First-principles data

| crystal | case | theory | remark | trap energy E_T − E_V for the +6/+5 transition, with respect to the a-InGaZnO4 valence band [eV] |
|---|---|---|---|---|
| substitutional carbon (C_O) with additional hydrogen near the a-SiO2/a-InGaZnO4 heterointerface | a-InGaZnO4 side of interface 1, d = 4.0 Å | HISS | one site in one model; a metastable level in HSE06; the passivant doesn't stay bonded at the defect; includes a wider rearrangement of the stack; an unsure charge correction; its depth differs with its charge; the same calculation in HSE06 missed its lab check | 1.18 |